Calculated properties

## ordered Fe5Ga0.5Al2.5 in I422, no. 97
r²SCAN results
remark: the magnetic order is undecided
maximum on-site magnetic moment: 2.68 μB
net magnetization: 1.37 T
magnitude of the spin polarisation of the Fermi-level density of states: 34 %
min(E_non-FM) − E_FM: 3 meV per magnetic atom

## Al1 Mn2 O6 in P4_2/mnm, no. 136
r²SCAN results
remark: the magnetic order is undecided
maximum on-site magnetic moment: 2.27 μB
net magnetization: 0.00 T
magnitude of the spin polarisation of the Fermi-level density of states: 0.00 %
min(E_non-FM) − E_FM: -3 meV per magnetic atom